First-principles data

r2SCAN+rVV10 gives the reaction O-Ta(NMe2)4* + H2 → O-TaH(NMe2)3* + HNMe2 (co-reactant's ligand exchange; following O-H* + Ta(NMe2)5 → O-Ta(NMe2)4* + HNMe2; the grafted Ta is bonded to one O of the surface) on α-cristobalite SiO2(101) with a single-silanol surface concentration of 4.9 × 10¹⁴ cm⁻² (cell area 1.63 nm²) (remark: this method missed its lab check on barriers) a reaction barrier with respect to the adsorbed initial state of 0.90 eV, a barrier height measured from the separated reactants of 0.84 eV, a reverse activation barrier Ea,r with respect to the adsorbed products of 1.07 eV and an overall barrier height including desorption, max(Ej − Ei) over all states i and later states j of 1.08 eV.
r2SCAN+rVV10 gives the ligand transfer F* + SiHCl(CH3)2 → Cl* + SiHF(CH3)2, which hands Cl to a top Ga atom (originally bonded to 3 N and 3 F) on GaN(0001) at θ(F) = 0.75 ML with respect to top-layer Ga (1.40 nm² supercell) (remark: this method missed its lab check on barriers; a barrierless path may exist; a higher saddle may lie on the way; the polar slab has an unscreened field) an energy barrier from the adsorbed state of 0.43 eV, an ETS − E_separated reactants of -1.05 eV and a reverse barrier height referenced to the adsorbed products of 0.89 eV.
HSE06-D3(BJ)//r2SCAN+rVV10 predicts that the reaction N-H* + SiMe4 → N-SiMe3* + CH4 (first ligand exchange) on (0001) surface of β-Si3N4 covered with NH2 (6.0 nm⁻²) and NH (6.0 nm⁻²) (cell area 1.50 nm²) (remark: r2SCAN+rVV10 missed its lab check on barriers) has a reaction barrier with respect to the adsorbed initial state of 2.33 eV, a barrier height measured from the separated reactants of 1.86 eV, a reverse activation barrier Ea,r with respect to the adsorbed products of 3.07 eV and an overall barrier height including desorption, max(Ej − Ei) over all states i and later states j of 2.33 eV.
r2SCAN+rVV10 gives the etch step (*Ge)(*Si)(*SiF)SiF + F(g) → (*Si)(*SiF)SiF2 + *Ge• (F• breaking the Si-Ge back bond, from the Si side; Ge in place of one of the site's Si neighbours) on Si(100)-(2×1), with one F on each dimer atom (1.18 nm² cell) (remark: this method missed its lab check on barriers; no saddle was found; semilocal DFT tends to lower or remove radicals' barriers) an activation energy from the initial state of 0.00 eV.
r2SCAN+rVV10 predicts that the reaction B-C + HBr → B-Br + H-C of one molecule with one B-C bond in Si28B24N54C8H10 model of amorphous SiBCN with 8 at.% hydrogen (for the bond with the lowest-energy transition state found) (remark: barely checked against measurements; the glass is a bond-switching model; this glass's gap and easiest reactions may be those of defects; probably about 0.2 eV too low, to judge by coupled cluster on molecules; the molecule may have easier ways to react) has an activation energy relative to the molecule's lowest-energy state next to the bond of 2.14 eV.
rev-vdW-DF2//r2SCAN+rVV10 gives the etch step CH3Cl(g) → CH3 (on 1 Ge) + Cl (on 1 Ge) (CH3Cl breaking its C-Cl bond) on bare Ge(111), with adatoms and rest atoms (2×2) (cell area 1.66 nm²) (remark: not checked against measurements) an activation energy Ea with respect to the adsorbed reactant state of 0.72 eV, an energy of the transition state with respect to the infinitely separated reactants of 0.37 eV, an energy barrier for the reverse reaction of 2.09 eV and an overall activation energy (maximum energy increase from any state to any subsequent state) of 0.72 eV.
RPBE//r2SCAN+rVV10 predicts that the reaction O-H* + (O)2TaCl3* → (O)3TaCl2* + HCl (later ligand exchange; following O-H* + TaCl5 → O-TaCl4* + HCl and then O-H* + O-TaCl4* → (O)2TaCl3* + HCl; the grafted Ta is bonded to two O and one OH of the surface) on hydroxylated α-Al2O3(0001), with 15.3 bridging OH per nm² (cell area 1.37 nm²) (remark: r2SCAN+rVV10 missed its lab check on barriers) has an activation energy Ea of 0.82 eV, a reverse barrier, transition-state energy minus that of an intermediate of 0.14 eV and an overall barrier height including desorption, max(Ej − Ei) over all states i and later states j of 0.82 eV.
RPBE//r2SCAN+rVV10 predicts that the etch step CHF3(g) → CHF2 (on 1 P) + F (on 1 Ga) (CHF3 breaking its C-F bond) on bare GaP(110) (1.25 nm² cell) (remark: not checked against measurements) has an energy barrier from the adsorbed state of 1.54 eV, an ETS − E_separated reactants of 1.66 eV, an energy barrier for the back reaction of 1.98 eV and an overall energy barrier (largest energy rise from any state to any later state) of 1.66 eV.
RPBE//r2SCAN+rVV10 predicts that the reaction F* + H* → HF(g) (recombinative desorption) at facing atoms of two dimer rows (Ge-F and Ge-H) on otherwise clean Si(001)-(2×1) surface (2.36 nm² supercell) (remark: r2SCAN+rVV10 missed its lab check on barriers; a state with two lone dangling bonds may have a lower, spin-polarized form) has a forward activation energy of 1.49 eV and an Eb,rev referenced to the adsorbed products of 0.87 eV.
r2SCAN+rVV10 gives the etch step *In + *AsH2 + HBr(g) → *In-Br + AsH3(g) (HBr turning AsH2 into AsH3; once the site has reacted with 2 HBr) on clean InAs(110) surface (cell area 1.57 nm²) (remark: not checked against measurements; a higher saddle may lie on the way; a lower path may exist; the saddle covers only a later part of the step) an activation energy Ea with respect to the adsorbed reactant state of 0.54 eV and an energy of the transition state with respect to the infinitely separated reactants of -0.04 eV.
rev-vdW-DF2//r2SCAN+rVV10 predicts that the reaction O-H* + O-HfCl3* → (O)2HfCl2* + HCl (later ligand exchange; following O-H* + HfCl4 → O-HfCl3* + HCl; the grafted Hf is bonded to one O and one OH of the surface) on amorphous HfO2 with 6.7 OH per nm² (1.19 nm² cell) (remark: r2SCAN+rVV10 missed its lab check on barriers; a higher saddle may lie on the way; may be largely strain; one patch of a glass that a learned potential made) has a forward activation energy of 0.90 eV, an Eb,rev referenced to the adsorbed products of 0.25 eV and an energetic span δE, max(Ej − Ei) with state j after state i, desorption included of 1.05 eV.
rev-vdW-DF2//r2SCAN+rVV10 gives the reaction CH3* + H* → CH4(g) (recombinative desorption) at two bonded surface atoms (C-CH3 and C-H) on otherwise H-terminated diamond (110) surface (1.07 nm² supercell) (remark: r2SCAN+rVV10 missed its lab check on barriers; a higher saddle may lie on the way; the saddle covers only part of the step) an activation energy from the start of the reaction path of 2.97 eV and an Eb,rev referenced to the adsorbed products of 1.21 eV.
RPBE//r2SCAN+rVV10 predicts that the ligand transfer F* + SiCl4 → Cl* + SiFCl3, which hands Cl to a top In atom (originally bonded to 3 O and 3 F) on fluorinated bixbyite In2O3(111), with 3.4 F per nm² (1.78 nm² cell) (remark: r2SCAN+rVV10 missed its lab check on barriers; the reagent may bind far more strongly at the surface's O) has an energy barrier from the adsorbed state of 1.32 eV and a highest overall barrier between any state and a later state, with the desorption step counted of 1.68 eV.
RPBE//r2SCAN+rVV10 gives the reaction OH* + H2S → SH* + H2O (surface group's replacement) on hydroxylated wurtzite ZnO(0001), with 5.6 bridging OH per nm² (1.08 nm² cell) (remark: not checked against measurements; a barrierless path may exist; a higher saddle may lie on the way; the polar slab has an unscreened field; the product isn't quite the equation's; the saddle covers only a later part of the step) an activation energy from the start of the reaction path of 0.40 eV and an ETS − E(separated reactants) of -0.79 eV.
rev-vdW-DF2//r2SCAN+rVV10 gives the reaction Ti(NMe2)4 → Ti(NMe2)3* + NMe2* (dissociative adsorption) on clean (110) surface of Nb (1.23 nm² supercell) (remark: r2SCAN+rVV10 missed its lab check on barriers; its electronic state is in doubt) an energy barrier measured from the adsorbed state of 0.46 eV, an ETS − E(separated reactants) of -2.09 eV, an activation energy for the back reaction of 0.06 eV and an overall activation energy, largest rise from any state to a later one of 0.46 eV.
ωB97M-V//r2SCAN+rVV10 gives the ligand transfer F* + SnCl4 → Cl* + SnFCl3, which hands Cl to the added Al atom (originally bonded to 5 F) on α-AlF3(01-12) with one added AlF3 unit (1.92 nm² cell) (remark: r2SCAN+rVV10 missed its lab check on barriers; a lower path may exist) an energy barrier from the adsorbed state of 1.87 eV, an ETS − E_separated reactants of 0.46 eV, a reverse barrier height referenced to the adsorbed products of 1.78 eV and a highest overall barrier between any state and a later state, with the desorption step counted of 2.05 eV.
HSE06-D3(BJ)//r2SCAN+rVV10 gives the reaction GaMe3 → GaMe2* + Me* (dissociative adsorption) on bare monoclinic ZrO2(-111) (1.33 nm² cell) (remark: r2SCAN+rVV10 missed its lab check on barriers; the saddle may be that of another motion) a reaction barrier with respect to the adsorbed initial state of 0.52 eV, a barrier height measured from the separated reactants of -1.20 eV, a backward energy barrier of 0.12 eV and an overall activation energy (maximum energy increase from any state to any later state) of 0.52 eV.
rev-vdW-DF2//r2SCAN+rVV10 predicts that the ligand transfer Cl* + Zn(C2H5)2 → C2H5* + ZnCl(C2H5), which hands C2H5 to a top Mg atom (originally bonded to 5 Cl) on MgCl2 (10-14) (1.56 nm² supercell) (remark: r2SCAN+rVV10 missed its lab check on barriers; a lower path may exist; the saddle may be that of another motion) has an energy barrier from the adsorbed state of 1.52 eV, an ETS − E_separated reactants of 1.03 eV and a reverse barrier height referenced to the adsorbed products of 0.37 eV.
HSE06-D3(BJ)//r2SCAN+rVV10 gives the etch step *Ga + *AsH2 + HCl(g) → *Ga-Cl + AsH3(g) (HCl turning AsH2 into AsH3; once the site has reacted with 2 HCl) on bare GaAs(110) (1.35 nm² cell) (remark: not checked against measurements; a lower path may exist) an activation energy Ea with respect to the adsorbed reactant state of 0.87 eV, an energy of the transition state with respect to the infinitely separated reactants of 0.32 eV and a reverse activation barrier with respect to the adsorbed final state of 0.50 eV.
rev-vdW-DF2//r2SCAN+rVV10 predicts that the reaction O-H* + TiCl4 → O-TiCl3* + HCl (first ligand exchange) on OH-covered bixbyite Y2O3(111), bridging OH site density 3.1 per nm² (1.94 nm² supercell) (remark: r2SCAN+rVV10 missed its lab check on barriers; a lower path may exist) has an energy barrier measured from the adsorbed state of 0.75 eV, an ETS − E(separated reactants) of -1.92 eV and an Eb,rev referenced to the adsorbed products of 0.03 eV.
r2SCAN+rVV10 predicts that the reaction InMe3 → InMe2* + Me* (dissociative adsorption) on clean InP(110) (1.47 nm² supercell) (remark: this method missed its lab check on barriers; a lower path may exist; no saddle was found; the barrier from the intact adsorbed state is unknown) has an activation energy from the start of the reaction path of 0.00 eV.
rev-vdW-DF2//r2SCAN+rVV10 predicts that the reaction GeH4(g) → GeH3* + H* (dissociative adsorption; GeH3 goes to the B atom and H to the Ge atom) at the two atoms of one dimer (bare Ge and bare B) on 2×1 reconstruction of the clean Ge(001) surface (2.56 nm² supercell) (remark: r2SCAN+rVV10 missed its lab check on barriers; a barrierless path may exist; one fragment hasn't reached its own site; the saddle may be that of another motion) has an energy barrier measured from the adsorbed state of 0.18 eV, an ETS − E(separated reactants) of -0.12 eV and an overall activation energy, largest rise from any state to a later one of 0.18 eV.
rev-vdW-DF2 on r2SCAN+rVV10 geometries predicts that the reaction Si-N + HBr → Si-Br + H-N of one molecule with one Si-N bond in silicon-rich hydrogenated amorphous silicon nitride (SiN:H) with 13% H (modelled as Si52N56H16) (at the bond with the lowest transition state found) (remark: barely checked against measurements; the glass is a bond-switching model; probably about 0.2 eV too low, to judge by coupled cluster on molecules; the molecule may have easier ways to react; the attacked bond doesn't fully break) has an activation energy relative to the molecule's lowest-energy state next to the bond of 0.05 eV.
rev-vdW-DF2//r2SCAN+rVV10 gives the reaction Ge2H6(g) → Ge2H5* + H* (dissociative adsorption; Ge2H5 goes to the Ge atom and H to the Sn atom) at the two atoms of one dimer (bare Ge and bare Sn) on otherwise hydrogen-terminated Ge(001) 2x1 surface (2.56 nm² supercell) (remark: r2SCAN+rVV10 missed its lab check on barriers) an energy barrier measured from the adsorbed state of 0.86 eV, an ETS − E(separated reactants) of 0.37 eV, an activation energy for the back reaction of 1.49 eV and an overall activation energy, largest rise from any state to a later one of 0.86 eV.